AlVO4 [F-43m] was studied in GGA-PBEsol, where its formation energy equals -2.68 eV per atom.

Ba<sub>3</sub>La<sub>4</sub>O<sub>9</sub> (barium lanthanum oxide) [R3] was studied in LDA (remark: doubtful: it includes the strain energy of another functional's geometry), where its formation energy equals -3.30 eV per atom.

Within HSE, intermetallic TaAu<sub>3</sub> [P4/mmm] (remark: doubtful: it includes the strain energy of another functional's geometry) is found to have a formation energy of -0.05 eV per atom.

Within r²SCAN, Al2 In4 N5 P1 [P3m1] is found to have a formation energy of -0.34 eV per atom.

Within SCAN, Al3 As2 Bi1 Ga1 Sb1 [Cm] (remark: doubtful: it includes the strain energy of another functional's geometry) is found to have a formation energy of -0.27 eV per atom.

Within HSE, intermetallic Mg<sub>5</sub>ScPd<sub>3</sub>Zn<sub>3</sub> [Imm2] is found to have a formation energy of -0.51 eV per atom.

Within OFR2, intermetallic MgRhPtAl [F-43m] is found to have a formation energy of -0.89 eV per atom.

Within r²SCAN, GaAlP<sub>2</sub> (gallium aluminum phosphide) [P2/m] is found to have a formation energy of -0.39 eV per atom.

NiCoS<sub>2</sub> (nickel cobalt sulfide) [R-3m] was studied in GGA-PBEsol, where its formation energy equals -0.27 eV per atom.

Nb2Fe3Sn2 [R3m] was studied in HSE, where its formation energy equals 0.31 eV per atom.

Within r2SCAN+D3(BJ), Pt2 S3 Se2 Ta1 Te1 [Cm] is found to have a formation energy of -0.58 eV per atom.

Within optB88-vdW, intermetallic AuCu<sub>2</sub>Al [Pmmm] (remark: doubtful: it includes the strain energy of another functional's geometry) is found to have a formation energy of -0.17 eV per atom.